Computed values

Calculations on NaSr4Ta3O12 in Im-3m, #229 with r2SCAN (remark: doubtful) yield a hole mass (harmonic mean over directions) of 2.713 m_e.

Calculations on AgInSe2 (silver indium selenide) in P42/m, #84 (-1% uniaxial strain along [100]) with r2SCAN (remark: doubtful) yield a hole mass (harmonic mean over directions) of 0.834 m_e.

Calculations on ordered Mg0.2Zn0.8S0.2Se0.8 in I-4m2, #119 (on the lattice of CdZn4SSe4) with r2SCAN yield a hole mass (harmonic mean over directions) of 0.362 m_e.

With TASK, we obtain for CuGaSi2O6 in R3, #146 (+1% biaxial strain in the (0001) plane) (remark: doubtful) a hole mass (harmonic mean over directions) of 4.724 m_e.

With vdW-DF-C09, we obtain for AlH3 (aluminum hydride) in R-3c, #167 (at 20 GPa) a hole mass (harmonic mean over directions) of 0.626 m_e.

Calculations on SrLa2Se2F4 in I4/mmm, #139 with PBEsol yield a hole mass (harmonic mean over directions) of 0.523 m_e, a shear modulus (Hill average) of 43.83 GPa, a Young's modulus (Hill average) of 112.4 GPa, an elastic constant C11 of 145.3 GPa and an elastic constant C12 of 56.57 GPa.

With PBEsol, we obtain for Ba6SbP5 in P31m, #157 (remark: doubtful: two programs disagree under PBEsol) a hole mass (harmonic mean over directions) of 0.550 m_e.

Calculations on Cd5BeS3Se3 in P3m1, #156 with r2SCAN yield a hole mass (harmonic mean over directions) of 0.419 m_e.